HSE06-D3(BJ)//r²SCAN+rVV10 run on amorphous SiO₂ with a surface OH density of 4.1 nm⁻², reaction O-H* + SiH3Cl → O-SiH3* + HCl (first ligand exchange), lateral cell size 1.45 nm² (remark: one patch of a glass that a learned potential made) finished: calculated initial band gap Eg of the thin slab with its surface states = 7.32 eV, slab HOMO energy vs. vacuum before reaction = -9.09 eV, position of the initial slab's lowest empty electronic state relative to E_vac = -1.78 eV, calculated energy gap of the thin slab including surface states at the reaction's saddle point = 6.12 eV, calculated energy gap of the reacted thin slab including surface states once any gaseous product has left = 7.24 eV, ε_HOMO of the product slab relative to the vacuum level after removal of any volatile product = -8.68 eV
HSE06-D3(BJ)//r²SCAN+rVV10 run on β-Si₃N₄(0001) surface with 6.0 NH₂/nm² and 6.0 NH/nm², reaction N-H* + Y(MeCp)3 → N-Y(MeCp)2* + MeCpH (first ligand exchange), lateral cell size 1.50 nm² finished: calculated initial band gap Eg of the thin slab with its surface states = 4.14 eV, slab HOMO energy vs. vacuum before reaction = -4.87 eV, position of the initial slab's lowest empty electronic state relative to E_vac = -0.73 eV, calculated energy gap of the thin slab including surface states at the reaction's saddle point = 3.34 eV, calculated energy gap of the reacted thin slab including surface states once any gaseous product has left = 3.48 eV, ε_HOMO of the product slab relative to the vacuum level after removal of any volatile product = -4.86 eV